Computed values

α-quartz SiO2(10-10) with 7.6 vicinal silanols per nm², etch step (*O)3Si(OH) + HF(g) + HF(g) → (*O)2SiF(OH) + *OH + HF(g) (HF breaking the Si-O back bond, with a second HF as the proton's relay), 1.31 nm² cell
functional: HSE06-D3(BJ)//r2SCAN+rVV10
remark: not checked against measurements
total adsorption energy of the two co-adsorbed reactants (negative for exothermic adsorption): -1.11 eV
net energy change from isolated reactants to isolated products: 1.55 eV
reaction energy from separated reactants to separated products at the most favorable site found: -0.31 eV
reaction energy from separated reactants to adsorbed products: 0.84 eV

β-Si3N4(0001) with a NH2 coverage of 6.0 nm⁻² and a NH coverage of 6.0 nm⁻², etch step (*N)2(*NH)Si(NH2) + HF(g) + H2O(g) → (*N)2(*NH)SiF + H2O(g) + NH3(g) (HF replacing NH2, with H2O as the proton's relay), 1.50 nm² cell
functional: ωB97M-V//r2SCAN+rVV10
remark: not checked against measurements
total adsorption energy of both molecules before reaction, negative if bound: -1.31 eV
energy of reaction between the separated reactants and the separated products: -0.99 eV
reaction energy from the separated reactants to the adsorbed products, before desorption: -1.82 eV
energy change on desorption of both gaseous products: 0.83 eV